First-principles data

Cu2PtCo (space group I4/mmm)
functional: PET-OMat-S (machine-learned potential)
elastic stiffness coefficient c44: 88.95 GPa
Poisson's ratio (Voigt–Reuss–Hill average): 0.352
speed of sound (longitudinal, polycrystalline): 4.406 km s⁻¹
transverse acoustic velocity v_T in polycrystalline form: 2.107 km s⁻¹
Θ_D (elastic): 302.1 K

Al3NiY3 (space group P-1), Au substituting for Ni, 1-in-4 replacement
functional: DFT-HSE06
remark: doubtful: the average over energy may be far from the value at the Fermi level itself, and can even change the other way
DOS within ~0.4 eV of E_F: 0.587 states/eV per atom

Y2Ge3N4O3 (space group P-421m), (100) face, 3.9 Å slab
functional: MACE-MPA-0 (machine-learned potential)
E_surf: 1.7 J m⁻²

Ga2Ge2O7 (space group P21/c), (010) surface, 4.9 Å film
functional: DFT-r2SCAN
computed band gap: 2.7 eV

Mo3S2Se3Te (space group Cm), sheet, 2 layers
functional: HSE06+D3(BJ)
remark: doubtful
CBM depth below vacuum: 3.5 eV

Zr2HfS5Te (space group P1)
functional: rev-vdW-DF2
remark: doubtful
electron effective mass: 0.55 m₀

InNa3Cl6 (space group R-3), Se substituting for Cl, 1-in-18 replacement
functional: SCAN
net spin magnetic moment per cell: 1 μB
maximum local spin moment: 0.545 μB

Ra2TeH2 (space group I4/mmm), (101) face, 4.2 Å slab
functional: HSEsol
computed band gap: 2.7 eV

K2RbP (space group Fm-3m), (110) face, 16.8 Å slab
functional: PET-MAD-S 1.6 (machine-learned potential)
E_surf: 0.3 J m⁻²

SnGe3Si3 (space group R3m)
functional: MACE-MPA-0 (machine-learned potential)
elastic stiffness coefficient c44: 29.85 GPa
Poisson's ratio (Voigt–Reuss–Hill average): 0.292
hardness (Vickers, empirical estimate): 5.026 GPa

YC (space group C2/m), (010) surface, 7.0 Å film
functional: DFT-HSE06
computed band gap: 0.0 eV

Ba2MnO4 (space group I4/mmm), Cs substituting for Ba, 1 in 10
functional: DFT-HSE06
remark: not the ground state
energy of substitution: 5.8 eV